Computed values

r²SCAN predicts that CdP₃SbSi₂Zn (P1, #1) (at 6 gigapascals) has a mean atomic volume of 20.6 Å³/atom.